Calculated properties

Task: estimate the PET-MAD-S 1.6 (machine-learned potential) result for Cu6SnTeSe4S4 (space group Imm2) (remark: without LO-TO splitting).
Answer: highest zone-center phonon 364 cm-1

Q: What does r2SCAN give for tetragonal Ti4Pt4In2BiSb (space group I-4) (+1.5% uniaxial deformation along [110]) (remark: without LO-TO splitting)?
A: The highest zone-center phonon is 256 cm-1.